rev-vdW-DF2//r2SCAN+rVV10 gives the reaction Si-H* + Ru(tmm)(CO)3 → Si-Ru(CO)3(tmm·H)* (Ru(tmm)(CO)3 = tricarbonyl(trimethylenemethane)ruthenium) on Si(100)-(2×1), with one H on each dimer atom (1.18 nm² cell) (remark: r2SCAN+rVV10 missed its lab check on barriers; from a constrained structure, not a true saddle) a ΔE‡ (from the adsorbed state) of 1.53 eV and a saddle-point energy relative to the isolated reactants of 1.18 eV.
HSE06-D3(BJ)//r2SCAN+rVV10 with a ωB97M-V cluster correction predicts that the reaction O-SiH2(NEt2)* + NH2 → O-SiH2(NEtCHMe)* + NH3 (hydrogen abstraction by a radical; following O-H* + SiH2(NEt2)2 → O-SiH2(NEt2)* + HNEt2; the grafted Si is bonded to one O of the surface) on α-cristobalite SiO2(101) with 4.9 single silanols per nm² (1.63 nm² cell) (remark: not checked against measurements; depends by tenths of an eV on whether the radical is hydrogen-bonded; depends on whether the radical takes a hydrogen bond) has a transition-state energy above the adsorbed reactants of 0.31 eV, a ΔETS (vs. separated reactants) of 0.23 eV, a backward activation energy from the adsorbed product complex of 1.02 eV and an effective barrier with desorption included (largest climb from any state to a later one along the reaction path) of 0.31 eV.
rev-vdW-DF2//r2SCAN+rVV10 predicts that the reaction O-H* + MoCl5 → O-MoCl4* + HCl at a full inhibitor layer of ethanol (bound by EtOH + OH* → C2H5O* + H2O; 5.9 per nm²), less one molecule per cell, on amorphous HfO2 surface with an OH density of 6.7 nm⁻² (1.19 nm² cell) (remark: not checked against measurements; from a constrained structure, not a true saddle; its electronic state is in doubt; one patch of a glass that a learned potential made) has a ΔE‡ (from the adsorbed state) of 0.50 eV.
r2SCAN+rVV10 gives the reaction N-Hf(C5H5)(NMe2)2* + NH3 → N-Hf(C5H5)(NH2)(NMe2)* + HNMe2 (co-reactant's ligand exchange; following N-H* + HfCp(NMe2)3 → N-Hf(C5H5)(NMe2)2* + HNMe2; the grafted Hf is bonded to one NH of the surface) on (0001) surface of β-Si3N4 covered by 6.0 NH2 and 6.0 NH per nm² (1.50 nm² cell) (remark: this method missed its lab check on barriers) a transition-state energy relative to the adsorbed state of 0.72 eV, an energy of the transition state above the separated reactants of 0.38 eV, a backward barrier from the adsorbed products of 0.34 eV and an overall reaction barrier, maximum energy rise from any state to a subsequent state, including product desorption of 0.72 eV.
HSE06-D3(BJ)//r2SCAN+rVV10 with a ωB97M-V cluster correction predicts that the reaction SiH2Cl* + H* → SiH2* + HCl(g) (elimination from an adsorbed fragment; the group's Cl leaves with the other site's H) at two bonded surface atoms (Ge-SiH2Cl and Ge-H) on otherwise H-covered Si(110) (1.25 nm² cell) (remark: not checked against measurements; no saddle was found; the path's product lies well above the lowest) has a reaction barrier of 3.07 eV.
RPBE//r2SCAN+rVV10 predicts that the reaction SiH4(g) → SiH3* + H* (dissociative adsorption) at two neighbouring atoms of a step's edge (bare Si and bare Si) on otherwise hydrogen-terminated 4H-SiC(000-1) surface with steps one bilayer high (2.62 nm² cell) (remark: r2SCAN+rVV10 missed its lab check on barriers; a barrierless path may exist; a spin crossing wasn't calculated; a structure isn't fully relaxed; its electronic state is in doubt) has a transition-state energy relative to the adsorbed state of 0.10 eV, an energy of the transition state above the separated reactants of 0.18 eV and a maximum uphill energy along the reaction pathway, from any state to any later one of 0.18 eV.
HSE06-D3(BJ)//r2SCAN+rVV10 with a ωB97M-V cluster correction predicts that the etch step (*Ge)2GeCl2 + HCl(g) → (*Ge)GeCl3 + *GeH (HCl breaking the Ge-Ge back bond; once the site has reacted with 1 Cl2) on Ge(100)-(2×1) passivated with one Cl per dimer atom (two per dimer) (1.28 nm² cell) (remark: r2SCAN+rVV10 missed its lab check on barriers; a lower path may exist; includes the strain of a crowded layer) has a ΔE‡ relative to the adsorbed state of 1.24 eV, a ΔETS (relative to the separated reactants) of 1.09 eV, a reverse activation barrier, Ea,rev of 1.69 eV and an effective activation energy Ea,eff (largest uphill climb from any state to a later one) of 1.24 eV.
ωB97M-V//r2SCAN+rVV10 predicts that the reaction CCTBA → CO* + C11H10Co2O5* (dissociative adsorption) on clean alpha-Al2O3 (0001) (1.37 nm² cell) (remark: r2SCAN+rVV10 missed its lab check on barriers; a lower path may exist; a more strongly bound state lies off this path; its electronic state is in doubt) has a transition-state energy relative to the adsorbed state of 1.64 eV and a maximum uphill energy along the reaction pathway, from any state to any later one of 1.64 eV.
HSE06-D3(BJ)//r2SCAN+rVV10 predicts that the reaction N-GaMe2* + NH3 → N-GaMe(NH2)* + CH4 (co-reactant's ligand exchange; following N-H* + GaMe3 → N-GaMe2* + CH4; the grafted Ga is bonded to one N and one NH2 of the surface) on GaN(10-10) with NH2 on every surface Ga and H on every surface N, one per atom (0.99 nm² cell) (remark: r2SCAN+rVV10 missed its lab check on barriers) has a transition-state energy relative to the adsorbed state of 2.13 eV, an energy of the transition state above the separated reactants of 1.65 eV and a backward barrier from the adsorbed products of 1.94 eV.
rev-vdW-DF2//r2SCAN+rVV10 gives the etch step *PtO + *O → PtO2(g) (the Pt is an adatom, and takes O from the terrace) on Pt(111) with 0.9 O/nm² on the terrace (1.07 nm² cell) (remark: not checked against measurements; its electronic state is in doubt) an activation energy Ea of 0.68 eV, a backward barrier from the adsorbed product state of 0.36 eV and an overall activation energy with desorption included, taken as the largest climb from any state to a later one of 2.37 eV.